| Crystal | Space group | Case | Theory | Remark | Result | measured |
|---|---|---|---|---|---|---|
| Ni6SiGe | #225 | - | LDA (VWN) | doubtful: it includes the strain energy of another functional's geometry | ΔH_mix relative to Ni3Si (Pm-3m) and Ni3Ge (Pm-3m) 5.401 meV atom⁻¹ | - |
| La2AsTe | #166 | neutral H interstitial (H(i)), 28-atom supercell | hybrid DFT (HSE06) | - | average DOS within approximately ±0.4 eV of the Fermi level 0.310 states/eV per atom | - |
| In3Al2P2As3 | Imm2 | - | hybrid DFT (HSE06) | - | theoretical direct gap Eg,dir 1.462 eV | - |
| (11-20)-oriented Ba5Sr2 surface | #166 | film 3.4 angstroms in thickness | r²SCAN+D4 | - | work function Φ 2.29 eV | - |
| manganese aluminum | - | slab cut parallel to the (100) plane, film thickness ~8 Å, plane indexed on the ordered lattice, Sn replacing the outermost Al atoms | DFT-PBEsol | - | theoretical bandgap 0.00 eV | - |
| La2Ni2Ga | #65 | - | PET-OMat-S (machine-learned potential) | without LO-TO splitting | top zone-centre optical mode 147 cm^-1 | - |
| CaFeCoC2 | #119 | Zr substituting for Ca (Zr(Ca)), 1/5 substitution | hybrid DFT (HSE06) | - | substitution energy 0.72 eV | - |
| Co8Al7W | #65 | intermediate defect pair | DFT-PBEsol | - | average DOS within approximately ±0.4 eV of the Fermi level 0.564 states/eV per atom; degree of spin polarisation around EF 27.45 %; net spin magnetic moment per cell 6.315 μ_B; largest on-site spin moment 0.545 μ_B; E_int of the pair (< 0 for attraction) -0.274 eV | - |
| Sn3Ge2 | Cm | As substituting for Ge (next to 3 Ge and 1 Sn), 1 in 12 | MACE-MPA-0 (machine-learned potential) | - | substitution energy 0.11 eV | - |
| Sb4SeTe5 | #160 | - | r²SCAN+D4 | doubtful: it includes the strain energy of another functional's geometry | formation energy -0.15 eV/atom | - |
| ScZrRh2 | #123 | W substituting for Sc (W(Sc)), 1/8 substitution | DFT-PBEsol | - | average DOS within approximately ±0.4 eV of the Fermi level 0.675 states/eV per atom | - |
| (0 0 1)-oriented In2GaAlSe6 surface | #15 | film 5.3 angstroms in thickness | hybrid DFT (HSE06) | - | theoretical bandgap 2.40 eV | - |
| VCl2I | #38 | Pb substituting for vanadium (Pb(V)), 1/8 substitution | rVV10 | - | average DOS within approximately ±0.4 eV of the Fermi level 0.581 states/eV per atom; degree of spin polarisation around EF 94.08 %; net spin magnetic moment per cell 13 μ_B; largest on-site spin moment 1.865 μ_B | - |
| Cs2PtSSe | #44 | neutral antisite S on the Se sublattice (S(Se)), supercell size: 35 atoms, reference: pure elements | DFT (r2SCAN) | - | ΔEf -0.10 eV | - |
| Cu2HgSiS2Te2 | C2 | - | DFT-PBEsol | - | theoretical HOMO-LUMO gap 0.137 eV | - |
| SrHgSn | #186 | - | DFT-PBEsol | - | average DOS within approximately ±0.2 eV of the Fermi level 0.138 states/eV per atom | - |
| Hf2TiN2O3 | #38 | - | DFT (r2SCAN) | - | conduction-band effective mass 1.12 m_0 | - |
| PdCuZn2 | P4/mmm | Ag substituting for Pd, 1 in 8 | DFT (r2SCAN) | - | substitution energy 1.31 eV | - |
| LaNi2In | Pmma | Hg substituting for In, 1 in 8 | r²SCAN+rVV10 | - | average DOS within approximately ±0.4 eV of the Fermi level 0.645 states/eV per atom | - |
| In2S3 | P21/m | - | DFT (r2SCAN) | - | theoretical direct gap Eg,dir 1.764 eV | In2S3 (β, tetragonal, spinel type, I41/amd): smallest direct gap 2.03 eV |
| vacancy-ordered double perovskite Rb2SnCl6 | Fm-3m | Sr substituting for Rb, 1 in 8 | PBEsol+D3(BJ) | doubtful: it includes the strain energy of another functional's geometry | substitution energy -1.03 eV | - |
| Co2Ni2GeSi3 | Fmm2 | (110) surface, 6.6 Å film | DFT (r2SCAN) | doubtful | work function Φ 4.85 eV | - |
| (11-20)-oriented Ca2Mg6Y surface | #191 | film 13.6 angstroms in thickness | DFT-PBEsol | - | γ_surf 0.87 J/m2 | - |
| LaAu2ZnAl | I-4m2 | - | PET-OMAD-S (machine-learned potential) | - | formation energy -0.63 eV/atom | - |
| (11-20)-oriented NiCuSn2 surface | #164 | film 8.0 angstroms in thickness | DFT (r2SCAN) | - | γ_surf 1.20 J/m2 | - |
| (0 1 0)-oriented MgCdSSe surface | #8 | film 10.4 angstroms in thickness | vdW-DF-cx | doubtful: it includes the strain energy of another functional's geometry | γ_surf 0.52 J/m2 | - |
| Sc3Zn4Si2 | #189 | - | DFT (r2SCAN) | - | average DOS within approximately ±0.4 eV of the Fermi level 0.332 states/eV per atom; isotropic shear modulus μ (Hill approximation) 78.19 GPa; Hill-averaged Young's modulus 186.9 GPa; C11 192.3 GPa; C12 46.45 GPa; C13 64.12 GPa | - |
| Ca5MnSe6 | C2/m | neutral Ca vacancy (site 1 of 3), 36-atom cell | DFT (r2SCAN) | - | net spin magnetic moment per cell 13 μ_B; largest on-site spin moment 4.458 μ_B | - |
| (0 1 0)-oriented SrAu2SiSe4 surface | #23 | film 11.6 angstroms in thickness | DFT-PBEsol | - | γ_surf 0.35 J/m2 | - |
| Se | Pm-3m | (111) surface, 12.9 Å film | r²SCAN+D3(BJ)-ATM | - | work function Φ 5.20 eV | Se (phase not stated): work function 5.9 eV (clean surface in vacuum) |
| Ba2Mg2AsPH2 | #157 | - | hybrid DFT (HSE06) | - | ΔH_mix relative to BaMgAsH (P3m1) and BaMgPH (P3m1) 0.469 meV atom⁻¹ | - |
| Al6Ge5 | #167 | Ni substituting for Al (Ni(Al)), 1/24 substitution | SOGGA11 | doubtful: it includes the strain energy of another functional's geometry | substitution energy 1.03 eV | - |